First-principles data

| formula | system | theory | distance from the Ti solute to the nearest W atom [Å] | q_Bader of the Ti solute [e] | Voronoi polyhedral volume of the Ti solute atom [Å³] |
|---|---|---|---|---|---|
| titanium solute at the Σ5 (210)[001] coincidence-site-lattice symmetric tilt boundary in bcc tungsten | preferred segregation site, areal solute density 1/0.90 nm⁻² | DFT-r2SCAN | 2.76 | 1.31 | 18.4 |